Simulation summary

[PBEsol] Ba2UNiO6 [Fm-3m]: shear modulus (Hill average) = 56.15 GPa, Young's modulus (Hill average) = 147.1 GPa, largest spin moment on one atom = 1.460 μB, Poisson's ratio (Hill average) = 0.310, longitudinal speed of sound in a polycrystal = 5.085 km/s, transverse speed of sound in a polycrystal = 2.667 km/s
[PBEsol] Cd7MgSeTe7 [R3m]: volume = 33 Å³ per atom
[PBEsol] Fe3Cu2 [P-3m1]: volume = 13 Å³ per atom
[r²SCAN+rVV10] CSe2 [Pnma]: energy of formation = 0.7 eV per atom
[PBEsol] Ba4TiRuO8 [Cmmm]: energy of formation = -2.7 eV per atom
[MACE-MPA-0 (machine-learned potential)] Co8InSiAl6 [Fmmm]: bulk modulus = 184 GPa
[vdW-DF3-opt1] CO2 [P42/mnm]: lowest optical phonon at the zone centre (negative if imaginary) = 108.7 cm⁻¹
[rVV10] C6H6N2O4S [Cc], pressure: 3 GPa (remark: doubtful): mean electron mass = 4.29 electron masses
[LDA] Rh2Pt7 [P-31m]: calculated band gap = 0.0 eV
[PBEsol] Zr4Co4AlGa [C2/m]: volume = 15 Å³ per atom
[PBEsol] brannerite-type ZnV2O6 (remark: doubtful): mean electron mass = 1.56 electron masses
[HSE06+D3] monoclinic benzene (C6H6), biaxially strained by +3% in the (001) plane, cell otherwise fixed (remark: doubtful): hole mass (harmonic mean over directions) = 2.898 m_e
[HSE06+D3(BJ)] CrO2 [R3m], keeping the MoO2 lattice: calculated band gap = 0.0 eV
[PBEsol+U] LaFeO3 [R-3c], moments alternating up-down-up-down (remark: doubtful): energy relative to the parallel start = -285.8 meV per Fe atom
[r²SCAN] CoAuInSb [P2/m]: lattice constant a = 5.303 Å, lattice constant b = 4.053 Å, lattice constant c = 7.360 Å, density = 10.36 g/cm³, mean distance to the nearest neighbour = 2.639 Å, β of the conventional cell = 93.53 °
[PBEsol] Cs4Pd2Te3Se [C2/m], Cm ordering, 0% unlike pairs: mean electron mass = 0.64 electron masses
[SevenNet-l3i5 (machine-learned potential)] Co2P [I4/mmm]: energy of formation = -0.5 eV per atom [expt.: Co2P (Pnma): formation enthalpy -45 kcal/mol (298 K)]
[PBEsol] La2Pt3In3 [Amm2]: density of states within about 0.2 eV of the Fermi level = 0.479 states/eV per atom
[PET-MAD-S 1.6 (machine-learned potential)] SrAu4Sb4 [I4/m]: elastic constant C11 = 78.42 GPa, elastic constant C12 = 40.67 GPa, elastic constant C13 = 35.47 GPa, elastic constant C33 = 98.40 GPa, elastic constant C44 = 8.73 GPa
[MACE-MPA-0 (machine-learned potential)] MgV5O12 [C2], +2% uniaxial strain along [100]: volume = 14 Å³ per atom
[r²SCAN+SOC] K2CrCl2Br2 [I4/mmm]: net moment = 0.6 μB per atom
[PBEsol] FeCuSi [Cmcm]: longest distance from Fe to its first shell of neighbours = 2.596 Å
[GAM] AsInO3 [Pnma]: mean electron mass = 0.95 electron masses
[PBEsol0] Pd2Si5GeP4 [P1], uniaxially strained by -3% along [010]: calculated smallest direct gap = 1.949 eV
[PET-OMat-S (machine-learned potential)] MoWFe2As4 [Pm]: energy of formation = -0.1 eV per atom
[PBEsol] MnGaSn [I4/mmm], spins alternating (100) planes: net moment = 0.0 μB per atom
[r²SCAN] HfTi3O8 [C2/m] (remark: doubtful): mean electron mass = 1.00 electron masses
[r²SCAN+D3(BJ)] Pd3SeS3Te2 [P3m1]: density = 7.034 g/cm³, mean distance to the nearest neighbour = 2.518 Å, lattice constant a = 3.765 Å, lattice constant c = 14.42 Å, mean distance from the Pd site to its 6 nearest neighbours = 2.530 Å
[r²SCAN] Cu2HPTe4 [P1] (remark: doubtful: it includes the strain energy of another functional's geometry): energy of formation = 0.1 eV per atom
[PBEsol] Na2InH5 [P4/mmm] (remark: doubtful: the cell is unstable against strain in DFT): elastic constant C11 = 37.52 GPa, elastic constant C12 = 0.91 GPa, elastic constant C13 = 9.02 GPa, elastic constant C33 = 76.17 GPa, elastic constant C44 = -10.59 GPa
[HSE06] BeHg3S4 [P-43m]: density = 6.843 g/cm³, mean distance to the nearest neighbour = 2.299 Å, lattice constant a = 5.639 Å, mean distance from the Be site to its 4 nearest neighbours = 2.145 Å
[PBEsol] Mg5Sn3 [P4/mmm] (remark: without LO-TO splitting): top optical phonon = 218 cm⁻¹